Simulation summary

Q: What does MACE-MPA-0 (machine-learned potential) give for rhombohedral O1 Sc1 Si1 in R-3m?
A: The cell volume per atom is 14.9 Å3/atom.

Q: What does rev-vdW-DF2 give for monoclinic Hf1 S5 Te1 W2 in Cm?
A: The cell volume per atom is 20.7 Å3/atom.

Q: What does PBEsol give for rhombohedral Mg1 Pb3 Sn1 Te5 in R3m (-1% uniaxial strain along [11-20])?
A: The cell volume per atom is 31.4 Å3/atom.

Q: What does r²SCAN give for orthorhombic Ga2 Ir1 O6 in Pnnm (+1% uniaxial strain along [100])?
A: The cell volume per atom is 10.9 Å3/atom.

Q: What does r²SCAN give for orthorhombic Hg1 Mg3 Se2 Te2 in Amm2?
A: The cell volume per atom is 30.4 Å3/atom.

Q: What does vdW-DF3-opt1 give for tetragonal La1 N1 Pb1 in P4/nmm?
A: The cell volume per atom is 25.1 Å3/atom.

Task: estimate the r2SCAN+rVV10 result for Au2CuGe4 in R-3m.
Answer: cell volume per atom 18.4 Å3/atom

Task: estimate the PET-OMat-S (machine-learned potential) result for rhombohedral Ag1 Mg4 Pt2 in R-3m (-0.8% biaxial strain in the (0001) plane).
Answer: cell volume per atom 18.3 Å3/atom